Formula  Space group  System  Theory  Result
TiGeO4  Cmmm  +0.8% (001) biaxial strain  DFT (PBE)  longest distance from Ti to its first shell of neighbours 2.034 Å; strain normal to the (001) plane -0.446 %
VTi2WS8  Cmm2  +1.2% (001) biaxial strain  DFT (r2SCAN)  longest distance from Ti to its first shell of neighbours 2.517 Å; strain normal to the (001) plane -0.859 %
MoTiSe4  Pmma  at a pressure of 2 GPa  PBE+D3(BJ)  longest distance from Ti to its first shell of neighbours 2.573 Å; change in volume -3.528 %
ZrTiO4 (zirconium titanate)  Cm  +2.4% (010) biaxial strain  DFT (PBEsol)  longest distance from Ti to its first shell of neighbours 2.364 Å; strain normal to the (010) plane -1.881 %
CrTi2ZrC4  C2/m  +1% (001) biaxial strain  DFT (PBEsol)  longest distance from Ti to its first shell of neighbours 2.208 Å; strain normal to the (001) plane -0.578 %
TiMoSi4  F222  +1.5% uniaxial strain along [001]  DFT (PBE)  longest distance from Ti to its first shell of neighbours 3.213 Å; mean transverse strain -0.452 %
TiZrSn2O6  Pmm2  -  DFT (PBE)  longest distance from Ti to its first shell of neighbours 1.717 Å
TiWAl  Fmm2  -1.6% uniaxial strain along [010]  DFT (PBEsol)  longest distance from Ti to its first shell of neighbours 3.280 Å; mean transverse strain 0.432 %
TiGe2O6  C222  -  DFT (PBEsol)  longest distance from Ti to its first shell of neighbours 1.798 Å
Ba2TiPbO6  Amm2  -0.75% biaxial strain in the (001) plane  DFT (r2SCAN)  longest distance from Ti to its first shell of neighbours 1.920 Å; strain normal to the (001) plane 0.533 %
brookite TiO2  Pbca  -1.5% uniaxial strain along [010]  DFT (PBE)  longest distance from Ti to its first shell of neighbours 2.088 Å; mean transverse strain 0.531 %
IrRuTi2O8  Cmm2  ε_[010] = -2%, uniaxial  DFT (PBE)  longest distance from Ti to its first shell of neighbours 2.059 Å; mean transverse strain 0.552 %
Mo2TiHfSi8  Pm  +0.8% (100) biaxial strain  DFT (r2SCAN)  longest distance from Ti to its first shell of neighbours 2.806 Å; strain normal to the (100) plane -0.699 %
Ti2WTaSi4  Pmm2  +2% (100) biaxial strain  DFT (PBEsol)  longest distance from Ti to its first shell of neighbours 2.923 Å; strain normal to the (100) plane -2.738 %
MoTiH  Cm  -1.6% (100) biaxial strain  DFT (PBE)  longest distance from Ti to its first shell of neighbours 1.893 Å; strain normal to the (100) plane 1.103 %
Ti2HfPb3O9  Cmmm  at a pressure of 2 GPa  DFT (r2SCAN)  longest distance from Ti to its first shell of neighbours 2.005 Å; change in volume -1.090 %
TiHf3N4  Pmm2  ε_[001] = -2.25%, uniaxial  DFT (r2SCAN)  longest distance from Ti to its first shell of neighbours 2.215 Å; mean transverse strain 0.494 %
Ru2TiHfO8  P2/m  ε_[100] = +2.4%, uniaxial  DFT (r2SCAN)  longest distance from Ti to its first shell of neighbours 2.000 Å; mean transverse strain -0.961 %
TaTiO4  Cmmm  -1% (100) biaxial strain  DFT (PBEsol)  longest distance from Ti to its first shell of neighbours 1.984 Å; strain normal to the (100) plane 0.351 %
Al9Ta2Ti  Fmmm  +1.5% (001) biaxial strain  DFT (PBEsol)  longest distance from Ti to its first shell of neighbours 2.893 Å; strain normal to the (001) plane -0.366 %
C54 titanium disilicide  Fddd  -  DFT (r2SCAN)  longest distance from Ti to its first shell of neighbours 2.780 Å
GaTiSb  Fdd2  -  DFT (PBEsol)  longest distance from Ti to its first shell of neighbours 3.462 Å
Mo2NbTi  Imm2  +0.8% (001) biaxial strain  DFT (PBEsol)  longest distance from Ti to its first shell of neighbours 3.182 Å; strain normal to the (001) plane -0.867 %
HfTiN2  C2/m  +1.6% biaxial strain in the (001) plane  DFT (r2SCAN)  longest distance from Ti to its first shell of neighbours 2.269 Å; strain normal to the (001) plane -1.002 %
ScTi4TaGa8  C2/m  -1% uniaxial strain along [001]  DFT (PBE)  longest distance from Ti to its first shell of neighbours 2.746 Å; mean transverse strain 0.270 %
TiHfPbSrO6  Pmmm  +3% (001) biaxial strain  DFT (PBEsol)  longest distance from Ti to its first shell of neighbours 2.076 Å; strain normal to the (001) plane -2.115 %
TiPbO4  Cmmm  -1.2% (001) biaxial strain  DFT-LDA  longest distance from Ti to its first shell of neighbours 1.980 Å; strain normal to the (001) plane 0.937 %
ZrTiSi4  F222  -  DFT (PBEsol)  longest distance from Ti to its first shell of neighbours 2.882 Å
Mo2Ti5C3N4  Cm  -1.5% (001) biaxial strain  DFT (PBEsol)  longest distance from Ti to its first shell of neighbours 2.133 Å; strain normal to the (001) plane 1.101 %
Ti3CuAl2  P2/m  +1% biaxial strain in the (001) plane  DFT (PBE)  longest distance from Ti to its first shell of neighbours 2.889 Å; strain normal to the (001) plane -0.689 %
TiZr3O8  C222  -0.75% (100) biaxial strain  DFT (PBEsol)  longest distance from Ti to its first shell of neighbours 2.017 Å; strain normal to the (100) plane 0.935 %
SnTiBa2O6  Pmm2  +0.75% (001) biaxial strain  DFT (PBE)  longest distance from Ti to its first shell of neighbours 2.071 Å; strain normal to the (001) plane -0.642 %